Calculated properties

Compound & Space group & Case & Theory & Result \\
\hline
Ca2Nb2O7 & P21 & Ag on Ca's site & the study of a defect in HSE06 (in r2SCAN's lattice) & defect's donor level by HSE06, below the conduction-band bottom 3.51 eV; defect's acceptor level by HSE06, above the valence-band top 1.76 eV; defect's deepest level by HSE06, from the nearer band edge 1.76 eV \\
lead vanadate fluorapatite (Pb5V3O12F) & - & - & r²SCAN & energy of formation -2.1 eV/atom \\
orthorhombic Er2Ni2Al & Immm & - & r²SCAN & energy of formation -0.6 eV/atom \\
monoclinic Na2ZnGe3 & Cm & - & r2SCAN+rVV10 & energy of formation -0.1 eV/atom \\